Calculated properties

RPBE + dilute-defect thermodynamics gives Al3 Ni5 (Cmmm) (0.2 atomic percent excess nickel, in the setting with a shorter than b) (remark: the same calculation in r2SCAN missed its lab check on diffusion in compounds; a lower path may exist) a Q_2V,eff (∥ c, 300 °C), E_f,2V + E_m,2V of 3.18 eV and a c-axis effective activation energy for diffusion mediated by Al interstitials at 300 °C, E_f + E_m of 5.20 eV.
PBEsol + dilute-defect thermodynamics gives Al1 Ni1 (Pm3̄m) (Al excess of 0.2 at.%) (remark: the same calculation in r2SCAN missed its lab check on diffusion in compounds; a lower path may exist) a total effective activation energy for diffusion by vacancy pairs (divacancies) at 300 °C, formation plus migration of 3.34 eV and an effective activation energy for diffusion via the Al interstitial at 300 °C (formation + migration) of 5.11 eV.
PBEsol + dilute-defect thermodynamics predicts that Al1 Re2 (I4/mmm) (Re excess of 0.2 at.%) (remark: the same calculation in r2SCAN missed its lab check on diffusion in compounds; a lower path may exist) has a Q_2V,eff (⟂ c, 300 °C), E_f,2V + E_m,2V of 7.30 eV, an effective activation energy of diffusion perpendicular to the c axis at 300 °C, Al interstitial mechanism, formation and migration included of 8.50 eV and an effective activation energy of diffusion perpendicular to the c axis at 300 °C, Re interstitial mechanism, formation and migration included of 8.50 eV.
RPBE + dilute-defect thermodynamics gives Al1 Zr3 (Pm3̄m) (Zr excess of 0.2 at.%) (remark: the same calculation in r2SCAN missed its lab check on diffusion in compounds; a lower path may exist) a total effective activation energy for diffusion by vacancy pairs (divacancies) at 300 °C, formation plus migration of 5.20 eV.
RPBE + dilute-defect thermodynamics gives Al5 Mo1 (R3̄c) (Al excess of 0.2 at.%) (remark: the same calculation in r2SCAN missed its lab check on diffusion in compounds; a lower path may exist) a Q_2V,eff (⟂ c, 300 °C), E_f,2V + E_m,2V of 4.59 eV and an effective activation energy of diffusion perpendicular to the c axis at 300 °C, Mo interstitial mechanism, formation and migration included of 7.34 eV.
r2SCAN + dilute-defect thermodynamics gives Si2 Ti1 (Fddd) (0.2 at.% excess Ti, axis setting a < b < c) (remark: this method missed its lab check on diffusion in compounds; a lower path may exist) an effective activation energy for divacancy-mediated diffusion along the a axis at 300 °C (formation + migration) of 6.90 eV.
PBEsol + dilute-defect thermodynamics gives Pd2 Si1 (P6̄2m) (Si excess of 0.2 at.%) (remark: the same calculation in r2SCAN missed its lab check on diffusion in compounds; a lower path may exist; may depend on the cell's size; the crystal distorts easily, so it may depend on the cell) a Q_2V,eff (∥ c, 300 °C), E_f,2V + E_m,2V of 3.64 eV.